When a (10-11)-oriented surface of ilmenite-type ZnSnO3 (13.1 Å thin film) is calculated with r2SCAN+D3(BJ)-ATM, the valence band maximum below the vacuum level is 7.01 eV. When SnSi4 (space group Imm2) is calculated with PET-MAD-S 1.6 (machine-learned potential), the cell volume per atom is 22.7 Å³ per atom. When the (11-20) surface of CoNi4Cu3 (space group P3m1) (3.7 Å film) is calculated with DFT (PBEsol), the ⟨dNN⟩ is 2.345 Å, the distance between the top and bottom atomic planes of the slab is 2.436 Å and the shortest interatomic distance d_min is 2.159 Å. When a (100)-oriented surface of Cd2ZnTe3 (space group C2, No. 5) (20.2 Å thin film) is calculated with bond-order (force field), the surface energy γ is 0.63 J/m². When Sr2Pt4Si3 (space group I-4m2, No. 119) is calculated with DFT (PBEsol), the electronic DOS in a window of about ±0.2 eV centered on the Fermi energy is 0.573 states/eV per atom, the Voigt–Reuss–Hill shear modulus is 43.56 GPa, the isotropic Young's modulus in the Voigt–Reuss–Hill (VRH) scheme is 116.7 GPa, the elastic stiffness constant C11 is 167.5 GPa, the elastic stiffness constant C12 is 90.12 GPa and the elastic stiffness constant C13 is 96.28 GPa. When P incorporated on the C sublattice (next to 6 Nb) in Nb3WAl2C2 (space group P3m1, No. 156) (on 1 of 8 sublattice sites) is calculated with r2SCAN+SOC (remark: doubtful: it includes the strain energy of another functional's geometry), the energy of substitution is 1.79 eV. We ran MACE-MPA-0 (machine-learned potential) on Hf2Ir6B (space group Fm-3m) and found that its isotropic Poisson ratio (VRH) is 0.292, its longitudinal wave velocity of the polycrystalline aggregate is 5.057 km s⁻¹, its S-wave velocity of the polycrystalline material is 2.742 km s⁻¹ and its elastic Debye temperature θD is 372.2 K. We ran PET-OMat-S (machine-learned potential) on Hf2ZrTi3In2 (space group Fmmm, No. 69) and found that its heat of formation is -0.12 eV/atom. We ran DFT (PBEsol) on In incorporated on the Sn sublattice in CuSnBi (space group F-43m, No. 216) (on 1 of 8 sublattice sites) (remark: doubtful) and found that its energy of substitution is -0.21 eV. We ran hybrid DFT (HSE06) on BaRhPtIn2 (space group P4/nmm, No. 129) and found that its electronic DOS in a window of about ±0.4 eV centered on the Fermi energy is 0.385 states/eV per atom. When HfTaFe4 (space group F-43m, No. 216) is calculated with DFT (LDA), the electronic DOS in a window of about ±0.4 eV centered on the Fermi energy is 1.086 states/eV per atom, the spin polarisation in the vicinity of the Fermi level is -19.96 % and the largest single-site spin moment (m_max) is 1.727 Bohr magnetons. When a (001)-oriented surface of Ti5VGa6 (space group Immm, No. 71) (5.8 Å thin film) is calculated with BEEF-vdW, the electronic DOS in a window of about ±0.2 eV centered on the Fermi energy is 1.107 states/eV per atom. We ran HSE12s on a (100)-oriented surface of Fe5Sn (space group C2/m, No. 12) (14.3 Å thin film) and found that its electron work function is 3.71 eV. When a (010)-oriented surface of Ir3Zn2Ga (space group Cmmm, No. 65) (19.1 Å thin film) is calculated with OFR2 (remark: doubtful: it includes the strain energy of another functional's geometry), the surface energy γ is 2.07 J/m². When Cu incorporated on the Pt sublattice in skutterudite BaPt4Ge12 (on 1 of 8 sublattice sites) is calculated with r2SCAN+SOC, the electronic DOS in a window of about ±0.4 eV centered on the Fermi energy is 0.455 states/eV per atom. We ran DFT (PBEsol) on La2Rh3Ge (space group P6_3/mmc, No. 194) and found that its bulk modulus is 139 GPa. We ran DD-r2SCANH on a neutral Pb-on-Cd antisite (next to 2 Se and 2 Te) in PbCd3Se3Te (space group Pmm2) (32-atom cell) and found that its theoretical largest gap near EF is 2.073 eV and its theoretical electronic gap between occupied and empty levels is 2.073 eV. We ran DFT (r2SCAN) on Zr3Pd4Sb4 (space group I-42m, No. 121) and found that its cell volume per atom is 22.9 Å³ per atom. We ran hybrid DFT (HSE06) on a (11-20)-oriented surface of Rb2KAt3 (space group P-3m1, No. 164) (7.8 Å thin film) and found that its surface energy γ is 0.16 J/m². We ran DFT (r2SCAN) on Nb incorporated on the W sublattice (site 5 of 5) in W5MoN6 (space group P3m1, No. 156) (on 1 of 20 sublattice sites) and found that its electronic DOS in a window of about ±0.4 eV centered on the Fermi energy is 0.644 states/eV per atom. We ran PET-OMat-S+D3(BJ) (machine-learned potential) on a (100)-oriented surface of K2HgGeSe4 (space group I-42m, No. 121) (4.0 Å thin film) and found that its surface energy γ is 0.35 J/m². We ran DFT (r2SCAN) on neutral Te on the Ti site (7-fold site) in Ti3VTe6 (space group R-3, No. 148) (calculated in a cell of 30 atoms) and found that its average nearest-neighbor outward relaxation at the defect site is 0.218 Å and its maximum host-atom displacement is 0.787 Å. We ran rVV10 on Si incorporated on the P sublattice in NiPSe3 (space group C2/m, No. 12) (on 1 of 6 sublattice sites) (remark: not the ground state; doubtful: the moment doesn't fit the electron count, so bands are partly filled on this k-mesh) and found that its electronic DOS in a window of about ±0.4 eV centered on the Fermi energy is 0.496 states/eV per atom, its spin polarisation in the vicinity of the Fermi level is 10.71 %, its total spin magnetic moment of the cell is 8.598 Bohr magnetons and its largest single-site spin moment (m_max) is 0.914 Bohr magnetons. We ran DFT (PBEsol) on a (100)-oriented surface of Hf4VN4 (space group I4/m, No. 87) (13.8 Å thin film) and found that its surface energy γ is 2.21 J/m².